monoclinic O2Zr, V_O–Al_Zr pair, charge 0, spin 1/2, on the O site with 3 Zr at a mean 2.09 Å, about C1 symmetry, nucleus: O with 4 Zr at 2.16 to 2.28 Å, 2.23 Å from the atom with the most spin by r²SCAN on HSE06 geometries => ¹⁷O C_Q -0.54 MHz, local spin population from Voronoi analysis 0.011 electrons
Zn2SnO4 (P4122) with Hf on 25% of the Sn sites (3.1×10²¹ cm⁻³), periodic array of neutral dopants, at the undoped r2SCAN lattice, no spin-orbit coupling by HSE06 on r²SCAN geometries (remark: not checked against measurements) => dopant-induced VB edge shift (host-core reference) -0.007 eV, spectral weight P_Km(k) of the valence band edge state 98 %, Hf contribution to the valence band maximum 0.3 %, CBM energy of the doped crystal relative to the pristine CBM, after alignment at the host cores 0.291 eV, band-unfolding weight of the CBM state 93 %, CBM weight on Hf 1.7 %
TS of the protolysis InH(CH3)2(g) + H2(g) → InH2(CH3)(g) + CH4(g), singlet path by ωB97X-D3(BJ) => unsigned imaginary frequency ν_i 1576 cm^-1, internuclear distance R(In–H) of the additional bond between the two reactant fragments 1.88 Å, Mayer bond order of the extra indium–hydrogen bond connecting the two reactant fragments 0.20, total Hirshfeld charge of the reactant 1 fragment 0.06 e
the aqueous equilibrium [Fe(H2O)6]³⁺ + C6H12NO4⁻ ⇌ [Fe(C6H12NO4)(H2O)2]²⁺ + 4 H2O, ligand, in any protonation state: bicinate by PBE0-D3(BJ)/SMD//B3LYP-D4 with no outer waters (remark: the same calculation in ωB97M-V/SMD missed its lab check; the method's mean absolute error on like measurements is 10.0 log units) => log stability constant (log₁₀ K) at 25 °C 27.3
ferroelectric o-phase (Pca21) ZrO2 (001) layer between two grounded Ti-terminated TiN (111) contacts, 8 cation planes thick, rock-salt TiN strained to fit the film, abrupt single-domain model, polarization counted from cubic fluorite, with 1 O removed for each outermost cation at its top interface, polarized toward the top interface, planes counted from the interface that the polarization points away from by r²SCAN+rVV10 (remark: not checked against measurements; the film became distorted at an interface) => average cation charge from Bader analysis in cation layer 7 2.63 e, average cation charge from Bader analysis in cation layer 8 1.28 e
amorphous Si40O40N18C10H14 cell representing SiOCN with 11 at.% H, reaction Si-C + HCl → Si-Cl + H-C of one molecule with one Si-C bond, at one 2.03 Å bond picked for a low transition state, with the attacked Si bonded to 1 O, 1 N and 2 C, and the leaving C to 4 Si at angles of 99°, 115° and 116° to the bond by r²SCAN+rVV10 (remark: the glass is a bond-switching model; the highest of 2 saddles) => ZPE(TS) − ZPE(free gas) − ZPE(empty glass) -0.02 eV
4H-SiC in P63mc, interstitial Rh, 4H polytype, charge +3 by DFT (r2SCAN) (remark: such values missed their lab check; the frozen core may make Si's shifts 10 to 20% too large) => Si 2p binding-energy shift from the defect-free crystal in the initial-state approximation (average of 3 atoms 2.2 Å from the defect center) 2.16 eV, Si 2p binding-energy shift from the defect-free crystal in the initial-state approximation (average of 3 atoms 2.7 Å from the defect center) 1.42 eV, Si 2p binding-energy shift from the defect-free crystal in the initial-state approximation (average of 3 atoms 3.6 Å from the defect center) 1.13 eV
β-Si3N4(10-10) with 4.5 NH2 and 4.5 NH per nm², etch step (*N)2SiF2 + HF(g) → (*N)SiF3 + *NH (HF breaking the Si-N back bond, with a neighbouring group of the surface as the proton's relay; once the site has reacted with 1 HF), 1.32 nm² cell by RPBE//r²SCAN+rVV10 (remark: not checked against measurements; other bonds change too) => reaction energy at the most favourable site found (product relative to separated reactants) -0.79 eV
AlNTi2 in P63/mmc, No. 194, point defect Sb_N by DFT (r2SCAN) (remark: not checked against measurements) => defect formation energy of dissolved Sb, chemical potentials set by bulk Sb and N2 9.88 eV
tetragonal P4mm BaTiO3(001) ferroelectric capacitor with V(001) electrodes under short-circuit boundary conditions, 17 cation planes thick, ending in BaO, bcc V strained to fit the film, started as one domain, polarity named as it started, at the interface that the polarization points away from by r²SCAN+rVV10 (remark: not checked against measurements; the electrode is strained by up to 5.9%; the film split into two opposed domains, so its polarization and field are only means) => number of contacts from film O to electrode V, normalized by interface area 6.4 per nm², minimum distance between O in the film and V in the electrode 1.81 Å, avg. contact length, film O to electrode V 1.81 Å, number of contacts from film Ba to electrode V, normalized by interface area 31.8 per nm², minimum distance between Ba in the film and V in the electrode 2.87 Å, avg. contact length, film Ba to electrode V 3.48 Å
BiSbTe3 in P2/m, No. 10, point defect Sn_Sb, an ordered alloy by r²SCAN+rVV10 with HSE06 band edges + a hydrogenic model with r²SCAN's band mass (remark: an unsure finite-size correction; spin-orbit coupling matters here, and is left out; this method missed its lab check) => acceptor ionization energy (-/0) 0.00 eV, (-/0) CTL below the CBM 0.60 eV
zinc blende Si0.5Ge0.5, point defect Hg_Si, an ordered alloy, charge -1, spin 1/2, about Cs symmetry by PBEsol on HSE06 geometries (remark: sensitive to the k-mesh) => summed spin population Σρ(Ge) 0.56 electrons, summed spin population Σρ(Hg) 0.09 electrons, summed spin population Σρ(Si) 0.34 electrons
reaction Cu(P(CH3)3)(acac)* → Cu(P(CH3)3)* + acac* on Al-terminated θ-CuAl2(001) precovered with 8.2 O per nm², 1.83 nm² cell, acac: acetylacetonate by harmonic transition-state theory on optB88-vdW//rev-vdW-DF2 (remark: the same calculation in rev-vdW-DF2 missed its lab check on clean surfaces' barriers; the surface itself rearranges; the layer rearranges into a lower form than its reference; it may split as it lands; the layer has a lower arrangement that the search missed; the saddle has no imaginary mode on a rigid slab; counts from the reactant's rearranged layer; the search may have missed a lower arrangement of the layer; the saddle is mainly another motion than the bond's breaking) => log₁₀ of the forward rate constant k_f (s⁻¹) at 200 °C 11.4, log₁₀ of the forward rate constant k_f (s⁻¹) at 300 °C 11.6, log₁₀ of the forward rate constant k_f (s⁻¹) at 400 °C 11.7
N5Ta4 in I4/m, No. 87, C at a vacancy trap on the N sublattice, the lowest of the inequivalent N sites by RPBE on rescaled r²SCAN geometries (remark: not checked against measurements) => log₁₀(N_vac/N_host) for a trapped C fraction of 0.5 at T = 100 °C -60.7, log₁₀(N_vac/N_host) for a trapped C fraction of 0.5 at T = 400 °C -33.9, log₁₀(N_vac/N_host) for a trapped C fraction of 0.5 at T = 800 °C -21.4
B3-type GaN with cation-site occupancies of 8.33% Li and 8.33% Ta, stress-free, one quasi-random Ga40Li4Ta4N48 cell by HSE06 on r²SCAN+rVV10 geometries (remark: this method missed its lab check) => calculated energy gap (counting any defect levels) 2.0 eV
NW in Pm-3m, No. 221, point defect Pd_W, rich limits set by the pure elements or spontaneous vacancies, ignoring other compounds by RPBE on r²SCAN geometries (remark: not checked against measurements) => solution energy of Pd under W-rich conditions, relative to bulk Pd 3.20 eV, solution energy of Pd under N-rich conditions, relative to bulk Pd 2.73 eV
Al3Ni2 in P-3m1, No. 164, point defect Co_Ni by DFT (r2SCAN) => net Bader charge of cobalt -3.29 e, atomic magnetic moment of cobalt 0 μB, Ω_rel -0.4 Å^3, minimum Co-Al distance 2.39 Å, minimum Co-Ni distance 2.72 Å
Si3N4 on the polar faces of GaN, Si atom (bonded to 4 N at 1.70 to 1.87 Å; 3.1 Å from the defect's centre; 2.3 Å into the amorphous Si3N4 from the interface at the Ga face (0001) of GaN) at an N dangling bond (backed by two Si) (charge +1; 3.6 Å into the amorphous Si3N4 from the interface at the Ga face (0001) of GaN) in a stack by HSE06 ΔSCF (remark: atoms' shifts narrowly missed their lab check; one small model of the interface; the frozen core made Si's shifts 12% too large in test molecules) => E_B − ⟨E_B⟩ for Si 2p (average taken inside the amorphous Si3N4 without the defect) 0.58 eV
diamond(111), with one H on each top C atom, after adsorbing 18.3 O per nm², 0.88 nm² cell by r²SCAN+rVV10 (remark: from a provisional projection) => initial-state average ICOHP of the back bonds to C left unbroken, for surface C that gains 1 added O neighbours -10.78 eV, average back-bond ICOHP to C after surface modification (unbroken bonds, surface C with 1 added O) -10.66 eV
O vacancy in amorphous Ga–Zn–O with a cation ratio Ga:Zn of 5:1, mean over 20 sites with 3 Ga around the O site by hybrid DFT (HSE06) (remark: a learned potential made the glass; not checked against measurements; the RPA puts such levels lower in energy) => (0/2+) CTL below the CBM 0.40 eV
GaP, point defect Be_Ga, charge -1, Td symmetry, local vibrational mode: the 3rd highest of 3, mostly of atoms other than the defect's Be, 3-fold degenerate, in a phonon gap by RPBE at r²SCAN's lattice (remark: its lab check passed, but had no case like this) => harmonic vibrational frequency (64-site supercell, single k-point) 284 cm^-1
sapphire (Al2O3), O_i–Ga_Al pair, in its lowest form at each charge by hybrid DFT (HSE06) (remark: not checked against measurements) => min eig(P_ij), elastic dipole tensor, q = -2, E_F − E_VBM = 0 (positive for expansion) 5.9 eV, median eigenvalue of P_ij for q = -2 and E_F = E_v (positive = lattice expansion) 30.3 eV, P_max(q = -2, E_F = E_VBM), largest eigenvalue of the elastic dipole tensor (positive = expansion) 32.3 eV
CuAu-I ordered In0.5Ga0.5As, point defect Cr_Ga, an ordered alloy, in its lowest form at each charge by DFT (r2SCAN) (remark: not checked against measurements) => min eig(P_ij), elastic dipole tensor, q = -1, E_F − E_VBM = 0 (positive for expansion) -1.5 eV, median eigenvalue of P_ij for q = -1 and E_F = E_v (positive = lattice expansion) 1.7 eV, P_max(q = -1, E_F = E_VBM), largest eigenvalue of the elastic dipole tensor (positive = expansion) 1.7 eV
the aqueous oxidation of the Ge-Ge bond of GeH(GeH3)(OH)-GeH3 (a cluster model of germanium) by H2O2 with NH3, 3 further explicit waters, etchant at 1 mol/L, its parts already together, an alternative to the lowest path found, multistep oxidation by r²SCAN-D4/SMD//B3LYP-D4 (remark: this method missed its lab check; ωB97M-V's barriers for Ge and SiGe are far above those from measured etch rates) => Gibbs free energy of activation ΔG‡ at 25 °C for the greatest climb from the reactants or any previously reached minimum 63.8 kJ mol⁻¹
bixbyite In2O3, O_i–Ga_In pair, charge +1, spin 1/2, on the In site with 6 O at a mean 2.19 Å, about C1 symmetry, nucleus: O with 1 O at 1.32 Å and 2 In at 2.23 Å, 1.32 Å from the atom with the most spin by hybrid DFT (HSE06) => ¹⁷O A-tensor eigenvalue of smallest magnitude 29.8 MHz, ¹⁷O HFC principal value A_ii (second largest in magnitude) 33.8 MHz, ¹⁷O HFC principal value A_ii (greatest in magnitude) -165 MHz, core contribution to the ¹⁷O Fermi contact term 52.9 MHz
C at an interstitial site near the interface between (0001)-oriented 4H-SiC and its Al2O3 overlayer, 0.7 Å into the amorphous Al2O3 from interface 1, the Si face, (0001), of 4H-SiC against Al2O3, bonded to 1 C + 3 Si at charge +2, bonded to 4 Si at charge -2 by HISS (remark: one site in one model; includes a wider rearrangement of the stack; the defect moves or rebonds away from this site; not converged with the cell's size; the same calculation in HSE06 missed its lab check) => U_eff = E(q+1) + E(q−1) − 2E(q) at q = -1 -1.04 eV
SiH3Cl(ads) → SiH3(ads) + Cl(ads) on Si-terminated NiSi2(111), PF3-precovered at 1.7 nm⁻², 1.15 nm² cell by harmonic transition-state theory on optB88-vdW//rev-vdW-DF2 (remark: the same calculation in rev-vdW-DF2 missed its lab check on clean surfaces' barriers; any barrier to entering the layer is left out; only an estimate, as no saddle converged) => log10 of the unblocked reaction probability per gas-surface encounter at 300 °C (no blocking by the layer) -4.5
ordered Hf0.5Zr0.5O2 in Pc, No. 7, N_O–Al_Zr pair, polar orthorhombic phase, Hf and Zr in alternate (001) planes, charge +1, spin 1/2, on the O site with 1 Hf and 2 Zr at a mean 2.11 Å, about C1 symmetry, nucleus: O with 2 Hf at 2.03 to 2.13 Å and 1 Zr at 2.11 Å, 2.61 Å from the atom with the most spin by PBEsol on HSE06 geometries => a_iso(¹⁷O) -7.17 MHz, A_dip(¹⁷O) (A∥ = A_iso + 2A_dip) -6.09 MHz, ¹⁷O C_Q 1.34 MHz, local spin population from Voronoi analysis 0.038 electrons
polar o-HfO2 with 6.25% of the cations replaced by Ti, (111) film at -2% biaxial strain, one quasi-random Hf30Ti2O64 cell, uniform polarization reversal with oxygen crossing the cation planes, through Pbcm by HSE06 on r²SCAN+rVV10 geometries (remark: not checked against measurements) => barrier height for polarization switching 156.7 meV per formula unit
alpha-quartz SiO2 in P3221, Zr on Si's site next to interstitial Cu, charge +2, spin 1/2, about C1 symmetry, nucleus: Zr with 4 O at 1.88 to 2.06 Å, part of the defect, 3.0 Å from the atom with the most spin by DD-PBE0 on HSE06 geometries (remark: hardly checked against measurements for such a metal; the isotropic part lacks core polarization) => anisotropic component (A∥ − A_iso)/2 of the ⁹¹Zr hyperfine tensor -0.23 MHz
a-Zn2SiO4, reaction Zn-O + HF → Zn-F + H-O of one molecule with one Zn-O bond, at one 1.95 Å bond picked as typical, with the attacked Zn bonded to 4 O, and the leaving O to 1 Si and 2 Zn at angles of 109° and 135° to the bond by PBE0-D3(BJ) on r²SCAN+rVV10 geometries (remark: a learned potential made the glass; the attacked bond doesn't fully break) => calculated Γ–Γ gap of the periodic cell in the product configuration 4.92 eV
the aqueous oxidation of the Si-Ge bond of Si(GeH3)2F-GeH3 (a cluster model of SiGe) by HO2⁻, 3 further explicit waters, etchant at 1 mol/L, multistep oxidation by LC-ωPBE-D3(BJ)/SMD//B3LYP-D4 (remark: this method missed its lab check; another of the molecules may react from a side branch more easily; ωB97M-V's barriers for Ge and SiGe are far above those from measured etch rates) => Gibbs free energy of activation ΔG‡ at 25 °C for the greatest climb from the reactants or any previously reached minimum 46.5 kJ mol⁻¹